Q: What does r2SCAN give for Hf1 O6 Si2 (C2/c, no. 15)?
A: The bulk over shear modulus is 1.71, the longitudinal sound speed is 6.25 km/s, the transverse sound speed is 3.58 km/s, the mean sound speed is 3.98 km/s, the Debye temperature is 509 K and the minimum lattice thermal conductivity is 1.4 W/(m K).